Calculated properties

(101) surface of α-cristobalite SiO$_2$ with 4.9 Q³ silanols per nm², reaction Zn-O-H* + ZrCl4 → Zn-O-ZrCl3* + HCl (next cycle's ligand exchange; following O-H* + ZnMe2 → O-ZnMe* + CH4 and then O-ZnMe* + H2O → O-Zn(OH)* + CH4; the grafted Zn is bonded to one O and one OH of the surface), simulation box cross-sectional area: 1.63 nm2 by rev-vdW-DF2//r2SCAN+rVV10 (remark: r2SCAN+rVV10 missed its lab check on barriers) → E$_a$ (from the adsorbed state) 1.05 eV, TS energy relative to isolated reactants -0.48 eV, E(TS) − E(adsorbed products) 0.26 eV, overall barrier height including desorption, max(E$_j$ − E$_i$) over all states i and later states j 1.22 eV